KCuCoSe3 (P21/m) by r²SCAN → Re εr at 633 nm wavelength 7.6, imaginary part of the dielectric function at 633 nm 12